DFT results

crystal & space group & theory & remark & net magnetic moment μ [μB per atom] \\
\hline
lanthanum manganese titanium silicide LaMnTiSi$_{2}$ & I$\bar{4}$m2 & r2SCAN meta-GGA & doubtful & 0.4 \\